DFT results

## Y₃GaSe₂ [Immm], (010) surface, 11.5 Å thin film
r2SCAN results
mean nearest-neighbour (NN) spacing: 2.852 Å
film thickness (nucleus to nucleus): 9.054 Å
shortest interatomic contact: 2.766 Å